Computed values

DFT (PBEsol) run on cubic PdAgZnAl (space group #216) finished: bulk modulus = 143 GPa
SevenNet-l3i5 (machine-learned potential) run on cubic HfTiF₆ (space group #225) (remark: doubtful: the cell is unstable against strain in DFT) finished: bulk modulus = 43 GPa